We ran rev-vdW-DF2 on a (112̄0) slab of trigonal RbLiTeCl₆ (P312) (9.9 Å thin film) (remark: doubtful: it includes the strain energy of another functional's geometry) and found that its γ_surf is 0.34 J m-2.

When trigonal ordered Ga₀.₅Al₀.₅Se₀.₅S₀.₅ (P3̄m1) is calculated with HSE06+D3 (remark: doubtful: the cells may differ in a second way, such as a distortion that only some of them made, so their differences needn't come from the stated change), the calculated minimum direct energy gap is 2.835 eV.

When a (110) slab of tetragonal Mg₄Pd₅Au (P4/mmm) (9.1 Å thin film) is calculated with HSE06 hybrid DFT, the calculated electronic band gap is 0.00 eV.

When a neutral N-on-P antisite defect in tetragonal Ga₃NP₂ (I4̄m2) (30-atom cell, μi = μi(pure element)) is calculated with DFT (PBEsol), the energy of formation is -0.05 eV.

We ran DSH on Se-site S (next to 5 Ba and 1 Ca) in orthorhombic ordered Ba₀.₇₅Ca₀.₂₅Se (Cmmm) (substitution level 1/16) and found that its calculated maximum gap around the Fermi energy is 3.413 eV and its calculated gap between the highest occupied and lowest unoccupied levels is 3.413 eV.

When a (010) slab of monoclinic Co₂V₂O₇ (C2/m) (4.2 Å thin film) is calculated with r2SCAN meta-GGA, the maximum site-projected spin moment is 2.495 μB.

When tetragonal Hf₂PtSi₂ (P4/mbm) is calculated with PET-OMat-S (machine-learned potential), the wavenumber of the lowest-lying optical phonon at the Brillouin zone centre (negative if imaginary) is 63.99 cm⁻¹.

We ran HSE06 hybrid DFT on In-site Ge in tetragonal ordered In₀.₂Al₀.₈P (I4̄m2) (substitution level 1/5) and found that its energy of substitution is 1.58 eV.

We ran r2SCAN meta-GGA on monoclinic Ba₂SiSe₂S₂ (P2₁/m) and found that its formation energy referenced to the P21/m phases of Ba₂SiSe₄ and Ba₂SiS₄ is 22.09 meV per atom.

When Rb-site Sr in triclinic RbCN₅O₂ (P1) (substitution level 1/4) is calculated with DFT (PBEsol) (remark: doubtful: it relaxed to a cell whose proportions differ from the given one's by over 8%), the energy of substitution is -1.83 eV.

We ran r2SCAN meta-GGA on a (100) slab of tetragonal ScNbSi (I4/mmm) (3.8 Å thin film) and found that its vacuum work function is 3.45 eV.

We ran HSE06 hybrid DFT on a neutral As-on-Al antisite (site 4 of 5) in In2Al5As4Sb3 (Cm) (42-atom cell) and found that its calculated maximum gap around the Fermi energy is 0.408 eV, its calculated gap between the highest occupied and lowest unoccupied levels is 0.408 eV, its total magnetization of the cell is 0.000 μB and its maximum site-projected spin moment is 0.001 μB.